1. V12GaO6 (No. 148): PBEsol incompressibility 242 GPa
2. BeFeGe (No. 107): PBEsol incompressibility 189 GPa
3. ScCsTe2 (No. 166): r2SCAN+rVV10 incompressibility 34 GPa
4. Ga3Zr5 (No. 193): r2SCAN incompressibility 113 GPa
5. SnAl2ZnP4 (No. 82): r2SCAN incompressibility 82 GPa
6. In3Li2NaSe3S3 (No. 157): r2SCAN incompressibility 48 GPa
7. BaMgAs2 (Imm2): r2SCAN incompressibility 43 GPa
8. Sn6Ge (No. 138): r2SCAN incompressibility 42 GPa
9. brenkite (Ca2CO3F2): r2SCAN incompressibility 81 GPa
10. Rb6Ni5O11 (No. 2): r2SCAN+U incompressibility 26 GPa
11. Pd2Be4Se5S (No. 115): r2SCAN incompressibility 86 GPa
12. SnGa4 (No. 166): r2SCAN+rVV10 incompressibility 60 GPa